Calculated properties

r2SCAN+D3(BJ) predicts that the (100) YScSi surface (I4/mmm) (8.3 Å film) has a D(E) averaged from about 0.2 eV below to about 0.2 eV above E_F of 1.258 states/eV per atom.

HSE06 gives Co_Tl in NaLa2TlTe4 (P2/m) (1 in 4) a calculated maximum bandgap in the neighbourhood of the Fermi energy of 1.687 eV, a calculated energy gap between occupied and unoccupied states of 1.687 eV, a total spin magnetic moment of the cell of 2 μ_B and a maximum site-projected spin moment of 1.919 μ_B.

PBEsol predicts that Y8Cu5AuZn2 (I4/mmm) has an enthalpy of formation of -0.34 eV per atom.

HISS predicts that RuPtNi2Al4 (P4/mmm) has a D(E) averaged from about 0.4 eV below to about 0.4 eV above E_F of 0.254 states/eV per atom.

HSE06 predicts that the (11-20) Zr4AsN2S surface (P-6m2) (6.8 Å film) has a D(E) averaged from about 0.2 eV below to about 0.2 eV above E_F of 0.355 states/eV per atom.

HSE06 predicts that the (100) Ni4Zn3Ge surface (I4/mmm) (5.7 Å film) (remark: doubtful: it includes the strain energy of another functional's geometry) has a γ_surf of 1.42 J m⁻².

HSE06 predicts that a (11-20) film of FePt2Au (about 8 Å thick, with Cu for the outermost Au) has a calculated VBM–CBM gap of 0.00 eV.

WC predicts that TiNiZnIn (F-43m) has a C44 of 73.86 GPa and a polycrystalline Poisson's ratio ν (Hill average) of 0.371.

PBEsol gives V3C2 (Cmcm) an enthalpy of formation of -0.56 eV per atom.

r²SCAN predicts that Hg_Al in In3AlPAs3 (Pmm2) (1 in 4) has a substitutional energy of 2.05 eV.

r²SCAN gives Li2BaSiSTe2Se (Cm) a bulk modulus K of 31 GPa.

PBEsol+DMFT predicts that Fe_Zn^0 in TiFe4Zn (F-43m) (24-atom cell) has a largest paramagnetic-state d-shell local moment at long times of 2.465 μ_B and a highest instantaneous on-site magnetic moment of the d electrons of 2.733 μ_B.